First-principles data

With r²SCAN+rVV10, we obtain for BiSc2O2 (space group I4/mmm, tetragonal) an atomic volume of 17 A^3/atom.
Calculations on NiCo2TeO6 (space group R-3, rhombohedral) with r²SCAN+U yield a magnetic moment of 0.0 μB per atom.
Calculations on C3N (space group P6/mmm, hexagonal) with DFT-r2SCAN yield a crystallographic density D_x of 2.30 g/cm^3, an energy of cohesion of 6.67 eV/atom and a total density of states (TDOS) at E_F of 0.071 per eV per atom.
Calculations on Mg7Pt2C (space group I4/mmm) with DFT-r2SCAN yield a computed bandgap of 0.0 eV.